r²SCAN predicts that an In atom (bonded to 6 O; 3.91 Å from the defect) at interstitial H (charge +1; as a hydroxyl; nearest metals Ga at 2.6 Å, In at 2.6 Å, In at 2.8 Å, In at 3.0 Å and In at 3.3 Å) in amorphous In-Ga-Zn oxide (In:Ga:Zn = 4:1:1) (remark: such values missed their lab check, which had only other elements; a learned potential made the glass; the structure isn't a minimum in HSE06; includes a lasting rearrangement of the glass) has a ¹¹⁵In quadrupolar coupling constant C_Q of 116 MHz and an EFG tensor asymmetry of 0.07.

LAK on r2SCAN geometries predicts that an In atom (bonded to 6 O at 2.08 to 2.58 Å) in amorphous In-Zn oxide (In:Zn = 5:1) (defect-free, quenched sample 7) (remark: such values missed their lab check, which had only other elements; a learned potential made the glass) has a ¹¹⁵In quadrupolar coupling constant C_Q of -252 MHz.

LAK on r2SCAN geometries predicts that an In atom (bonded to 4 O at 2.04 to 2.16 Å) in amorphous In-Ga oxide (In:Ga = 1:2) (defect-free, quenched sample 4) (remark: such values missed their lab check, which had only other elements; a learned potential made the glass) has a ¹¹⁵In quadrupolar coupling constant C_Q of -207 MHz.

LAK on r2SCAN geometries predicts that an In atom (neighbours O at 2.06, 2.19, 2.21 and 2.39 Å; H at 1.77 Å; nearest metal Zn at 3.18 Å; 1.72 Å from the defect) at an O vacancy holding one H (charge +1; as H on metal; the missing O was bonded to 1 In, 1 Ga and 1 Zn; nearest metals In at 1.7 Å, Zn at 2.1 Å, Ga at 2.4 Å, In at 3.2 Å and In at 3.4 Å) in amorphous In-Ga-Zn oxide (In:Ga:Zn = 2:3:1) (remark: such values missed their lab check, which had only other elements; a learned potential made the glass; includes a lasting rearrangement of the glass) has a ¹¹⁵In quadrupolar coupling constant C_Q of -365 MHz and an EFG tensor asymmetry of 0.49.